Computed values

We ran HSE on O_i near the SiO2/4H-SiC interface on the polar c-plane faces (5.0 Å into the amorphous SiO2 from interface 2, the C face, (000-1), of 4H-SiC against SiO2, bonded to 2 Si at charge 0, bonded to 2 Si at charge -2, Fermi level at the VBM of 4H-SiC, against O2 molecules) (remark: one site in one model; its depth differs with its charge; not checked against measurements) and found that its formation energy (charge -1) is 3.40 eV.
When CN adsorbed on N-precovered Ir(111) with 5.8 N atoms per nm² (surface cell area 1.03 nm²) is calculated with optB88-vdW//rev-vdW-DF2 (remark: the same calculation in rev-vdW-DF2 missed its lab check on clean surfaces), the formation energy (against CH4(g), NH3(g) and H2(g)) is 2.61 eV and the change in adsorption energy from the clean surface (positive if weaker) is 0.26 eV.
We ran optB88-vdW//rev-vdW-DF2 on PF2* on Al/Ru-terminated RuAl(110) (remark: the same calculation in rev-vdW-DF2 missed its lab check) and found that its formation energy (against HF(g), PH3(g) and H2(g)) is -3.08 eV.
We ran r²SCAN+rVV10//rev-vdW-DF2 on CH3CHOH adsorbed on the (111) face of rhodium with an existing adlayer of 1.9 acac/nm² (1.57 nm² cell, acac: acetylacetonate) (remark: the same calculation in rev-vdW-DF2 missed its lab check on clean surfaces; the slab's lower magnetic state isn't used) and found that its formation energy (against CH4(g), H2O(g) and H2(g)) is 1.45 eV.
We ran r²SCAN on interstitial H near the interface of SiO2 on relaxed Si0.5Ge0.5(001) (0.3 Å into the Si0.5Ge0.5 from interface 1, bonded to 2 Si at charge +1, bonded to 1 Si at charge -1, Fermi level at the VBM of Si0.5Ge0.5, against H2 molecules) (remark: one site in one model; not checked against measurements) and found that its formation energy (charge +1) is 0.81 eV, its formation energy (charge 0) is 1.34 eV and its formation energy (charge -1) is 1.48 eV.
We ran optB88-vdW//rev-vdW-DF2 on NH2NH adsorbed on Mo(110) precovered with 2.3 acac per nm² (1.75 nm² cell, acac: acetylacetonate) (remark: the same calculation in rev-vdW-DF2 missed its lab check on clean surfaces; the layer has a lower arrangement that the search missed) and found that its formation energy (against NH3(g) and H2(g)) is 0.10 eV.
We ran HSE on interstitial H near the interface of HfO2 on In-terminated InP(001) (6.2 Å into the InP from interface 2, the lower cation-terminated (001) face of InP against HfO2, bonded to 1 P at charge +1, bonded to 1 In at charge -1, Fermi level at the VBM of InP, against H2 molecules) (remark: one site in one model; not checked against measurements) and found that its formation energy (charge 0) is 1.68 eV.
We ran r²SCAN+rVV10//rev-vdW-DF2 on CH2 adsorbed on a Ru(0001) slab already carrying 3.1 Me-amd per nm² (1.59 nm² cell, Me-amd: N,N'-dimethylacetamidinate) (remark: the same calculation in rev-vdW-DF2 missed its lab check on clean surfaces) and found that its formation energy (against CH4(g) and H2(g)) is 0.65 eV.
When atomic P adsorbed on Mo/Si-terminated tetragonal MoSi2(110) is calculated with r²SCAN+rVV10//rev-vdW-DF2 (remark: the same calculation in rev-vdW-DF2 missed its lab check), the formation energy (against PH3(g) and H2(g)) is -1.82 eV.
We ran r²SCAN+rVV10//rev-vdW-DF2 on CHOH on Al/Cu-terminated θ-CuAl2(101) (remark: the same calculation in rev-vdW-DF2 missed its lab check) and found that its formation energy (against CH4(g), H2O(g) and H2(g)) is 1.89 eV.
When interstitial Cl in amorphous In-Ga-Zn oxide (In:Ga:Zn = 2:1:1) (mean over sites, Fermi level at the conduction band minimum, against ½Cl2) is calculated with HSE06 (relaxed in HSE06) (remark: a learned potential made the glass; not checked against measurements), the formation energy (charge -1) is -0.87 eV.
When AlH(CH3)* on Al/Ni-terminated NiAl(110) precovered with 7.5 CH3/nm² (surface cell area 0.94 nm²) is calculated with optB88-vdW//rev-vdW-DF2 (remark: the same calculation in rev-vdW-DF2 missed its lab check on clean surfaces; the layer rearranges into a lower form than its reference), the formation energy (against Al(s) and CH4(g)) is -0.34 eV and the change in adsorption energy from the clean surface (positive if weaker) is 0.20 eV.
We ran HISS on an interface-adjacent H interstitial at the coherent Al0.5Ga0.5N/GaN(0001) heterointerface (6.3 Å into the Al0.5Ga0.5N from interface 1, the Ga face, (0001), of GaN against Al0.5Ga0.5N, bonded to 1 Ga + 1 N at charge +1, bonded to 2 Al + 1 Ga at charge -1, Fermi level at the VBM of GaN, against H2 molecules) (remark: one site in one model; not checked against measurements) and found that its formation energy (charge +1) is -1.18 eV.